r²SCAN + spin-orbit coupling run on Cs2SnSb2 [Ibam] finished: SOC-corrected r2SCAN band gap = 0.87 eV
DFT-r2SCAN run on tin phosphide SnP₂ [Cmmm, #65] finished: formation energy per atom = 0.04 eV/atom
r²SCAN+rVV10 run on hydrogen fluoride [Cmcm, #63] finished: electron effective mass = 0.59 m0
DFT-r2SCAN run on scandium cobalt antimonide ScCo₄Sb₂ [P4₂/mnm, #136] finished: magnitude of the Co spin magnetic moment with spin-orbit coupling = 1.65 Bohr magnetons, total spin mag. moment incl. SO coupling = 6.20 μB per formula unit
r²SCAN+rVV10 run on potassium dysprosium yttrium sulfide K₃DyY₂S₆ [C2/m, #12] finished: electron effective mass = 0.56 m0
DFT-r2SCAN run on silver plutonium fluoride AgPuF₆ [P3̄1c, #163] finished: magnetization M = 0.38 μB/atom
DFT-r2SCAN run on silver metaborate [I4̄2d, #122] finished: B/G = 2.40, longitudinal sound velocity = 6.92 km s⁻¹, speed of sound (transverse waves) = 3.58 km s⁻¹, average sound velocity = 4.01 km s⁻¹, Debye characteristic temperature = 569 K, minimum lattice thermal conductivity = 1.8 W/(m·K)
DFT-HSE06 run on tantalum tungsten selenide TaWSe₄ [Pm, #6] finished: computed energy band gap = 0.42 eV
r²SCAN+rVV10 run on CsRbPb2As2 [P3m1] finished: shortest Pb–As distance = 2.83 angstrom, shortest Rb–As distance = 3.36 angstrom, shortest Cs–As distance = 3.48 angstrom
DFT-r2SCAN run on Ca8Au2In [C2/m] (remark: elastically unstable) finished: C44 = 14.6 GPa, C55 = 18.9 GPa, C66 = -1.9 GPa, C15 = -3.3 GPa, C25 = 3.2 GPa, C35 = 0.9 GPa
r²SCAN+rVV10 run on intermetallic KEuHgBi [F4̄3m, #216] finished: average Bader volume of K = 19.6 Å^3, average Bader volume of Eu = 24.1 Å^3, average Bader volume of Hg = 36.3 Å^3, average Bader volume of Bi = 48.5 Å^3
DFT-r2SCAN run on intermetallic FeCu₆Zn₅ [Cmmm, #65] finished: mean Bader charge on iron atoms = 0.37 e, mean Bader charge on copper atoms = -0.20 e, mean Bader charge on zinc atoms = 0.17 e
DFT-HSE06 run on CoSb₂O₃I₂ [P1̄, #2] finished: computed direct band gap = 3.25 eV, computed E_g (with SOC) = 2.88 eV
DFT-r2SCAN run on 9R-BaRuO3 [R-3m] finished: Curie–Weiss θ = -456 K
DFT-r2SCAN run on SrMn2P2 [I4/mmm] finished: electron effective mass = 0.90 m0
r²SCAN+rVV10 shifted to the HSE06 gap run on ScIn4Cl7 [C2/m] finished: n(0) = 2.15, clamped-ion dielectric permittivity ε(∞) = 4.60, refractive index n (λ = 589 nm) = 2.29, Δn (long-wavelength limit) = 0.141, 589 nm birefringence = 0.211, photon energy hν at the 1 per micron onset of direct absorption = 2.61 eV
DFT-r2SCAN run on BaTaTeO₆ [P3̄1c, #163] finished: bulk modulus B = 86 GPa
DFT-r2SCAN run on Pr₅GeSi₂ [I4/mcm, #140] finished: site-projected moment m(Ge), neglecting 4f moments = -0.06 Bohr magnetons
DFT-r2SCAN run on intermetallic ZnGa₈Al₅ [I4̄, #82] finished: bare intraband plasma frequency ħω_p = 5.40 eV, minimum unscreened plasma energy over polarizations = 5.29 eV, energy of the lowest-lying plasmon = 14.13 eV, quasi-static Q_LSPR (−ε_1/ε_2) at 633 nm = 0.91, solar absorptance of an opaque sample = 18 %, VLT (10 nm film) = 8 %
r²SCAN+U+rVV10 run on rubidium strontium titanium bromide RbSrTiBr₆ [Cc, #9] finished: saturation magnetic polarisation J_s = 0.041 T
DFT-r2SCAN run on intermetallic In₅Sn₂Bi [Pbam, #55] finished: density of states at the Fermi energy = 0.41 per eV per atom
r²SCAN shifted to the HSE06 gap + spin-orbit coupling run on sodium lead bismuth sulfide NaPbBiS₃ [P2₁/m, #11] finished: computed blueshift of the absorption onset from the bandgap = 0.23 eV, photon energy hν at the 10 per micron onset of direct absorption = 2.06 eV, direct contribution to the absorption coefficient at 589 nm = 12 per μm, limiting efficiency of a 0.5-micrometre-thick solar cell based on the direct absorption spectrum = 25.5 %
DFT-r2SCAN run on RbZn₂AsH₂ [Cmcm, #63] finished: energy above the convex hull = 27 meV per atom, E_coh per atom = 2.15 eV/atom, density ρ = 3.92 g cm⁻³
DFT-r2SCAN run on potassium lanthanum praseodymium oxide K₃La₂PrO₆ [C2/m, #12] finished: electron effective mass = 0.81 m0